Calculated properties

Task: estimate the PBEsol on r2SCAN+rVV10 geometries result for a free-standing (100) slab of polar orthorhombic (Pca21) ZrO2 with 2 cation layers (c as the polar axis, uptake of 2 H2O per surface in a 26 Å² cell) (remark: the same calculation in r2SCAN+rVV10 missed its lab check; rough, as the bare film leaves this phase).
Answer: integral adsorption energy per H2O, starting from the uncovered film (negative for exothermic uptake) -1.183 eV

Task: estimate the LDA result for polar o-ZrO2 with 3.12% of the cations replaced by Zn and 1.56% of the O sites left vacant as compensation ((001)-oriented film, ε = 0% (biaxial), one Zr31ZnO63 special quasirandom structure, monodomain, x1 along the long cell axis, x3 along P referenced to fluorite) (remark: not checked against measurements).
Answer: elastic stiffness coefficient c44 (Voigt notation) 79 GPa, elastic stiffness coefficient c55 (Voigt notation) 82 GPa and elastic stiffness coefficient c66 (Voigt notation) 117 GPa

Q: What does HSE06 give for Al on Si's site next to interstitial Li in diamond cubic Si [Fd-3m] (in its lowest form at each charge)?
A: The ΔE^f (q = 0, hydrostatic, ΔV/V_0 = -1.5%) is 98 meV, the ΔE^f (q = 0, hydrostatic, ΔV/V_0 = +1.5%) is -96 meV, the change in defect formation energy at -2% biaxial strain in the (001) plane, most favorable orientation, charge state 0 is 165 meV, the change in defect formation energy at +2% biaxial strain in the (001) plane, most favorable orientation, charge state 0 is -161 meV, the formation energy at -1% strain under [110] uniaxial stress relative to the unstrained crystal, charge state 0, energetically most favourable orientation is 32 meV and the formation energy at +1% strain under [110] uniaxial stress relative to the unstrained crystal, charge state 0, energetically most favourable orientation is -44 meV.

Task: estimate the HSE06 on r2SCAN geometries result for Ge-site P-doped Si3Ge (P-4m2, P/(P+Ge) = 6.25%, N_P = 7.5×10²⁰ cm⁻³) (ordered-alloy model without spin-orbit coupling, periodic arrangement of neutral dopant atoms, undoped bulk r2SCAN cell dimensions) (remark: this method missed its lab check).
Answer: computed E_g(doped) − E_g(undoped), taken between host-like band edges -0.043 eV

Task: estimate the r2SCAN molecular dynamics result for a recoiling O atom in SiO2 (α-quartz structure, bonded to 2 Si, 180-atom cell at 0 K, kicked along [0.1 0.09 -0.19 1], 54° from pointing at a bonded neighbour, on a line that passes 1.3 Å from the Si atom 1.0 Å ahead, one trajectory after a recoil of 15.7 eV).
Answer: excess potential energy over the defect-free crystal at t = 27.39 fs 11.92 eV, excess potential energy over the defect-free crystal at t = 41.02 fs 13.04 eV, excess potential energy over the defect-free crystal at t = 62.54 fs 11.14 eV, excess potential energy over the defect-free crystal at t = 92.5 fs 11.84 eV, excess potential energy over the defect-free crystal at t = 141.25 fs 11.02 eV and excess potential energy over the defect-free crystal at t = 208.75 fs 10.76 eV

Q: What does ωB97M-V//ωB97X-D3(BJ) give for gaseous Nb(NtBu)H⁻ (quartet, anion of: (tert-butylimido)hydridoniobium) (remark: the doublet is spin-contaminated, so the true gap may differ much; a ground state's spin is unsure)?
A: The relative electronic energy of the doublet state (quartet = 0) is 0.05 eV.

Q: What does ωB97M-V//ωB97X-D3(BJ) give for the gas-phase dissociative ionization e⁻ + GaMe(OH) → Ga(OH) + CH3⁺ + 2 e⁻ (remark: not checked against measurements)?
A: The 0 K thermochemical limit for the reaction is 10.59 eV.

Q: What does r2SCAN with semicore states give for an O atom (bonded to 2 In and 1 Ga at 1.83 to 2.11 Å) in amorphous indium gallium zinc oxide with an atomic ratio of In:Ga:Zn = 2:2:1 (pristine, quenched model 8) (remark: such values missed their lab check; a learned potential made the glass)?
A: The ¹⁷O quadrupolar coupling constant C_Q is 6.09 MHz.

Task: estimate the harmonic transition-state theory on r2SCAN+rVV10//rev-vdW-DF2 result for the elementary step Al(CH3CH(CH2)CH3)3Cl* + RuCl3* → Al(CH3CH(CH2)CH3)2Cl* + Ru(CH3CH(CH2)CH3)Cl3* on the Al termination of RuAl(100) (remark: the same calculation in rev-vdW-DF2 missed its lab check on barriers; a bond is so stretched that an adsorbate may be little more than its pieces; the barrier may be far too high, as the path may not begin at the reactant's lowest pose; only an estimate, as no saddle converged).
Answer: lg(k_f/s⁻¹) at 200 °C, site-normalised, unit coverages 3.1, lg(k_f/s⁻¹) at 300 °C, site-normalised, unit coverages 4.6 and lg(k_f/s⁻¹) at 400 °C, site-normalised, unit coverages 5.6

Task: estimate the ωB97M-V//ωB97X-D3(BJ) result for the gas-phase dissociative electron attachment e⁻ + PPhCl2 → PCl2⁻ + Ph (remark: not checked against measurements).
Answer: 0 K thermochemical limit for the reaction 1.83 eV

Q: What does r2SCAN with semicore states give for a Zn atom (bonded to 4 O at 1.84 to 2.11 Å) in amorphous In-Zn oxide (In:Zn = 1:5) (defect-free, quenched sample 2) (remark: such values missed their lab check; a learned potential made the glass; the sign means little, as η is near 1)?
A: The C_Q(⁶⁷Zn) is -31.8 MHz.

Task: estimate the DD-RSH-CAM result for a substitutional P impurity at the Ge site (P_Ge) in tetragonal GeO2.
Answer: closest phosphorus–oxygen distance, charge state +1 1.71 angstrom and off-center distance of the P dopant, charge state +1 0.00 angstrom